DFT results

Q: What does optB88-vdW//r2SCAN+rVV10 give for the reaction Hf(NMe2)4 → C8H23HfN4* + H* (by C-H scission; Hf(NMe2)4 = tetrakis(dimethylamido)hafnium) at a full inhibitor layer of aniline (bound by aniline → C6H6N* + ½ H2; 2.6 per nm²) on clean (110) surface of molybdenum (1.54 nm² periodic slab model) (remark: not checked against measurements; a product has no bond to the surface, and might desorb)?
A: The ΔE_rxn (separated reactants → adsorbed products) is 0.11 eV.